Computed values

HSE gives S on Ge's site in diamond-cubic Ge (space group Fd-3m) (at the measured lattice, charge +1, Td symmetry) (remark: the cell may be too small) a mean distance from S to 4 Ge neighbours (for the defect's S, 64-site cell, one k-point) of 2.514 Å.